Calculations on Rh2Cr (space group P63/mmc) (+2% (11-20) biaxial strain, out-of-plane dimension fixed) with r2SCAN meta-GGA yield a density of states within about 0.2 eV of the Fermi level of 0.780 states/eV per atom, an energy relative to the unstrained cell of 19.43 meV/atom and a mean in-plane stress, positive in tension of 11.24 GPa.
With optB88-vdW, we obtain for Lu3FeSb (space group P4/mmm) (on the lattice of La3FeSb) a density of states within about 0.2 eV of the Fermi level of 1.106 states/eV per atom.
Calculations on FeTa3 (space group P4/mmm) with LDA (VWN) yield a density of states within about 0.2 eV of the Fermi level of 0.694 states/eV per atom, a mean Fermi velocity of 4.588 10⁵ m/s, a spin polarisation near the Fermi level of 14.92 % and a largest spin moment on one atom of 0.697 μB.
Calculations on Cu3Sr (space group R-3m) with DFT (PBEsol) yield a density of states within about 0.2 eV of the Fermi level of 0.408 states/eV per atom, a mean Fermi velocity of 6.407 10⁵ m/s, a shear modulus (Hill average) of 27.52 GPa, a Young's modulus (Hill average) of 71.92 GPa, an elastic constant C11 of 144.4 GPa and an elastic constant C12 of 58.53 GPa.